Computed values

PW91 predicts that the (11-20) surface of O3-NaCoO2 in R-3m (5.9 Å film) has an ionization energy of 3.4 eV.
PBE+D3(BJ) predicts that a sheet of Sb2S2BrI in Pmn21 (1 layer) has a cleavage energy of 0.5 J/m2.
PBEsol gives a Ga dopant on a Ge site in monoclinic TiSrGeO₅ in P2₁/c (sublattice concentration 1/4) a substitution energy of 1.8 eV.
LDA gives a neutral missing O atom (next to 1 Zr) in tetragonal ordered PbZr₀.₅Ti₀.₅O₃ in I4mm (30-atom cell, chemical potentials of the pure elements) (remark: doubtful: it includes the strain energy of another functional's geometry) a formation energy of 5.6 eV.
PBE gives the (10-10) surface of Na2Li4InSb in R-3m (6.9 Å film) (remark: doubtful: it includes the strain energy of another functional's geometry) a surface energy of 0.6 J/m2.
PBEsol gives a Mo dopant on a Hf site in monoclinic Al₃Hf in C2/m (sublattice concentration 1/8) a substitution energy of 1.1 eV.
LDA gives the (110) surface of rock-salt YBi in Fm-3m (8.8 Å film) a work function of 4.1 eV.
HSE06 gives the (110) surface of SnSSe in I41md (7.9 Å film) an ionization energy of 6.3 eV.